Computed values

compound	symmetry	functional	result
BaHgMnBr₄	No. 11	r2SCAN+U+rVV10	magnetic moment per atom 0.00 μB/atom
Rb₂CeAcS₄	No. 10	r2SCAN+rVV10	number of electrons in occupied 5f states per Ac atom 0.4; actinium 5f band centre (filled states only, valence band top at zero) -2.69 eV; number of electrons in occupied 3p states per S atom 4.9; sulfur 3p band centre (filled states only, valence band top at zero) -2.83 eV
ZnP4O11	P-1	r2SCAN + spin-orbit coupling	spin splitting ΔE_VB 0.00 meV; spin-splitting coefficient α_VB 0.00 eV Å; magnitude of the conduction-band spin splitting 0.00 meV; coefficient α of the linear-in-k spin splitting in the conduction band 0.00 eV Å
NiPdPtGa	No. 47	r2SCAN	minimum nickel–palladium bond distance d_min 2.64 angstrom; minimum platinum–gallium bond distance d_min 2.64 angstrom
Ca7Bi3O2	Cmmm	r2SCAN+rVV10	perceptual lightness L* 64; a* value -3; yellowness (b*) -3; metric chroma C*_ab 4
YPdSi₂	No. 62	r2SCAN	ρλ along the worst axis 26.3 ×10⁻¹⁶ Ω m²
Mo₃S₇Cl₄	No. 14	r2SCAN+rVV10	hole effective mass along the b axis 13 m₀; m_h* (14° from a) 19 m₀
Ag₂Bi₂S₃Cl₂	No. 2	r2SCAN	calculated smallest same-k valence-to-conduction gap with SOC 1.73 eV